HSE06, with r²SCAN's spin-orbit correction predicts that CuZn2GaTe4 [I-42m] (wavelength: 450, thickness: 1000, diameter: 30, bias: 2, gap: HSE06, bands: semilocal) has a calculated bandgap of the photodiode absorber of 1.50 eV.